DFT results

When BaCo3V2O8(OH)2 in R-3m is calculated with r²SCAN+U, the Co quadrupolar coupling constant CQ (absolute value) is 101 MHz, the highest Co NQR frequency is 21.4 MHz, the zz component of the V electric-field-gradient tensor in its principal axis system is -0.51 ×10²¹ V/m², the V-site field-gradient asymmetry parameter is 0.16, the V quadrupolar coupling constant CQ (absolute value) is 0.637 MHz and the highest V NQR frequency is 0.136 MHz.